We ran AM05 on B1 YAs and found that its bulk modulus K is 81 GPa.
We ran SevenNet-l3i5 (machine-learned potential) on RbAg$_4$In$_6$ in P$\bar{6}$m2 and found that its bulk modulus K is 38 GPa.
When ordered KCl$_{0.5}$Br$_{0.5}$ in P4/mmm (cell parameters taken from Tl$_2$ClBr) is calculated with MACE-MPA-0 (machine-learned potential), the bulk modulus K is 12 GPa.
When GaAl2AsSb2 in Pm is calculated with DFT (PBE), the bulk modulus K is 52 GPa.
When CoPt3Ge2Si2 in Pm is calculated with PET-OMat-S (machine-learned potential), the bulk modulus K is 154 GPa.
When CaGa$_2$P$_2$ in P6$_3$/mmc is calculated with PET-OMAD-S (machine-learned potential), the bulk modulus K is 66 GPa.
When Sr$_2$TiMnO$_6$ in P4/mmm is calculated with MACE-MPA-0 (machine-learned potential), the bulk modulus K is 143 GPa.
When Zn3WN4 in P21 is calculated with MACE-MPA-0 (machine-learned potential), the bulk modulus K is 96 GPa.